Calculated properties

| Crystal | Space group | Case | Method | Result |
|---|---|---|---|---|
| cubic indium germanate | - | Re at the Ge position, 1 of 8 replaced | r2SCAN | net spin moment of the cell 3 μB |
| tetragonal AgScFr₂Cl₆ | I4/mmm, #139 | S at the Cl position, 1 of 18 replaced | PBEsol | net spin moment of the cell 1 μB; largest spin moment on one atom 0.469 μB |